With LAK on r²SCAN geometries, we obtain for an O atom (bonded to 2 In and 2 Ga; 3.07 Å from the defect) at interstitial H (charge +1; as a hydroxyl; nearest metals Ga at 2.5 Å, In at 2.6 Å, Ga at 2.7 Å, In at 2.9 Å and Ga at 2.9 Å) in In-Ga-Zn oxide (amorphous, 2:3:1 metal atomic ratio) (remark: such values missed their lab check; a learned potential made the glass) a ¹⁷O quadrupole coupling constant (C_Q) of 3.56 MHz.
Calculations on an O atom (bonded to 3 Ga; 2.71 Å from the defect) at interstitial H (charge +1; as a hydroxyl; nearest metals Ga at 2.3 Å, In at 2.5 Å, In at 2.5 Å, Ga at 2.6 Å and Ga at 2.8 Å) in amorphous In-Ga-Zn oxide (In:Ga:Zn = 1:4:1) with r²SCAN (remark: not checked against measurements; a learned potential made the glass; without the cell's charged background, about 0.2 eV higher per unit of positive charge; with the core hole its sign may differ) yield an initial-state O 1s core-level binding energy shift relative to the O average in the defect-free film of 0.51 eV and a defect-induced initial-state shift in the O 1s binding energy of the same atom of 0.13 eV.
With HSE06 ΔSCF on r²SCAN+rVV10 geometries, we obtain for a surface Si atom (bonded to H and 2 Si, and to N of the adsorbate; 0.1 Å above the adsorbate-free surface's top heavy atom; one of 2 alike) beside reacted NO (inserted into a surface Si-Si bond) on H/Si(100)-(2×1) (1 ML, one H per dimer atom) (coverage 0.85 × 10¹⁴ cm⁻²) (remark: its lab check passed, but had no case like this; other products may be lower) a Si 2p3/2 binding energy (referenced to the vacuum level of the adsorbate-free surface, calibrated to one measured line) of 104.75 eV and a Si 2p3/2 binding energy shift relative to the substrate peak of 0.84 eV.
With r²SCAN, we obtain for cleavage on the (0001) plane of Os [P63/mmc] (cut between atomic planes 2.16 Å apart) a decohesion energy without relaxation at a separation of 0.15 Å beyond the equilibrium interplanar spacing of 0.267 J m-2, a decohesion energy without relaxation at a separation of 0.3 Å beyond the equilibrium interplanar spacing of 0.871 J m-2, a decohesion energy without relaxation at a separation of 0.45 Å beyond the equilibrium interplanar spacing of 1.593 J m-2, a decohesion energy without relaxation at a separation of 0.6 Å beyond the equilibrium interplanar spacing of 2.321 J m-2, a decohesion energy without relaxation at a separation of 0.8 Å beyond the equilibrium interplanar spacing of 3.221 J m-2 and a decohesion energy without relaxation at a separation of 1.05 Å beyond the equilibrium interplanar spacing of 4.177 J m-2.
Calculations on dissociation of adsorbed Mo(C₆H₆)₂ into adsorbed Mo(C₆H₆) and C₆H₆ on the Si-terminated (112) surface of tetragonal MoSi₂ carrying 19.4 Mo atoms per nm² (supercell area of 1.65 nm²) with RPBE//rev-vdW-DF2 (remark: the barrier may be far too high, as the path may not begin at the reactant's lowest pose; the surface itself rearranges; only an estimate, as no saddle converged) yield an ETS − E(gas-phase reactant) of -1.79 eV.
Calculations on Mg on Si's site next to vanadium (V, which isn't a vacancy) on Si's site in 4H-SiC [P63mc] (4H polytype, charge 0, spin 1/2, on the hexagonal site of Si and the quasi-cubic site of Si, about C1 symmetry, nucleus: C with 3 Si at 1.82 to 1.83 Å and 1 Mg at 2.08 Å, 3.43 Å from the atom with the most spin) with HSE yield a carbon-13 contact hyperfine coupling of 16.3 MHz, a dipolar part of the ¹³C hyperfine interaction, (A∥ − A_iso)/2 of 15.5 MHz, an atomic spin population (Voronoi partitioning) of 0.151 electrons, a s contribution to the site's PAW-sphere spin magnetisation of 0.005 electrons and a Np↑ − Np↓ in the atom's PAW sphere of 0.086 electrons.
With GGA-PBEsol, we obtain for the band of the C-C stretch of CH bonded to two C and Ru (mixed with the bend of CH bonded to two C and Ru; scissor of CH2 bonded to C and Ru; one mode per cell) at the reacting site after the step O-H* + Ru(EtCp)(dmpd) → O-Ru(dmpd)* + EtCpH (dmpd = 2,4-dimethylpentadienyl) on α-cristobalite SiO2(101) with 4.9 single silanols per nm² (1.6 nm² cell) (remark: the product may have lower forms) a mean bond length ⟨r⟩ of the stretching bonds of 1.432 angstrom.
Calculations on non-polar orthorhombic (Pbcn) HfO2 with N on 3.12% of the anion sites and F on 3.12% of the anion sites (unstrained Hf₃₂O₆₀N₂F₂ supercell) with HSE06 on r²SCAN+rVV10 geometries (remark: not checked against measurements) yield an energy relative to the polar orthorhombic Pca2_1 phase of 22.1 meV per formula unit.